Computed values

r2SCAN predicts that GdCo2Ni2B (Cmmm) has a bulk modulus of 149 GPa.